DFT results

## ZrTiGeS6 (P3m1)
r2SCAN+D3(BJ) results
average electron effective mass: 0.47 m_e

## ZrTiS4Br3Cl (P1)
HSE06+D3(BJ) results
remark: doubtful
average electron effective mass: 2.60 m_e

## GaIn3As2PSb (Cm)
HSE12s results
average electron effective mass: 0.04 m_e

## Mn2GeTe4 (I-42m)
r2SCAN results
remark: doubtful: it relaxed to a cell whose proportions differ from the given one's by over 8%
average electron effective mass: 0.66 m_e

## barium tin nitride BaSnN2 (I-42d)
PBEsol results
average electron effective mass: 0.28 m_e

## Li2RhO2F (P-3m1)
SCAN+rVV10 results
average electron effective mass: 1.34 m_e

## potassium aluminum sulfide KAlS2 (P-4m2)
GAM results
average electron effective mass: 0.34 m_e

## thallium indium iodide TlIn4I5 (Immm)
PBEsol results
remark: doubtful
average electron effective mass: 0.24 m_e